Calculated properties

We ran optB88-vdW//rev-vdW-DF2 on the reaction Ru(C2H5)Cp(CO)2* → Ru(C2H5)Cp(CO)* + CO* on Ru(0001) precovered with 3.1 C2H5 per nm² (A = 1.59 nm²) (remark: the same calculation in rev-vdW-DF2 missed its lab check on clean surfaces' barriers; the barrier may be too high, as the path starts above the reactants' lowest state; any barrier to entering the layer is left out) and found that its saddle-point energy with respect to the gaseous reactant is -2.35 eV. When the reaction CH3OH* → CH3* + OH* on Mo(110) precovered with 1.1 PhMe per nm² (A = 1.75 nm²) is calculated with rev-vdW-DF2 (remark: this method missed its lab check on clean surfaces' barriers; any barrier to entering the layer is left out), the saddle-point energy with respect to the gaseous reactant is 0.18 eV.